First-principles data

We ran r2SCAN on CoTiTa₃O₁₀ (P4₂nm) and found that its enthalpy of formation is -2.87 eV per atom.